Ta3B (R-3c), (10-11) surface by r2SCAN meta-GGA => surface energy 2.76 J/m²
cubic Hf<sub>3</sub>Pd<sub>4</sub>Bi<sub>4</sub> (P-43m, No. 215) by r2SCAN meta-GGA => computed band gap 0.51 eV
monoclinic Rb<sub>2</sub>MnBrCl<sub>6</sub> (C2/m, No. 12) by HSE06 hybrid DFT => formation energy -1.37 eV per atom
triclinic VTlH (P-1, No. 2) by r2SCAN meta-GGA => density 9.16 g/cm³, energy above competing phases 65 meV/atom, cohesive energy 3.15 eV/atom, states at Fermi level 0.28 per eV per atom
monoclinic CaFe<sub>2</sub>Ge<sub>2</sub> (100) (C2/m, No. 12) by r2SCAN meta-GGA => work function 2.38 eV
hexagonal HfZrO<sub>2</sub> (P-6, No. 174) by r2SCAN meta-GGA => density 9.90 g/cm³, energy above competing phases 39 meV/atom, cohesive energy 7.28 eV/atom, states at Fermi level 0.02 per eV per atom
tetragonal NaVWI<sub>6</sub> (P4<sub>2</sub>/m, No. 84) by HSE06 hybrid DFT => computed least direct gap 2.55 eV, density 5.12 g/cm³, energy above competing phases 133 meV/atom
tetragonal Fe<sub>2</sub>Co<sub>4</sub>AlSi (111) (P4/mmm, No. 123) by r2SCAN meta-GGA => work function 4.41 eV
tetragonal CaMgTe<sub>2</sub> (I-42d, No. 122) by HSE06 hybrid DFT => computed least direct gap 3.53 eV, computed band gap with spin-orbit coupling 3.29 eV, density 3.42 g/cm³, energy above competing phases 144 meV/atom
orthorhombic YMg<sub>2</sub>O<sub>2</sub>(PO<sub>4</sub>) (Cmc2<sub>1</sub>, No. 36) by r2SCAN+rVV10 => density 3.84 g/cm³, energy above competing phases 115 meV/atom, cohesive energy 5.97 eV/atom
trigonal SrSn<sub>8</sub> (P-3m1, No. 164), without spin polarization by r2SCAN+rVV10 => formation energy -0.18 eV per atom
orthorhombic AgZrNSe (Pmmn, No. 59) by r2SCAN meta-GGA => computed band gap 0.89 eV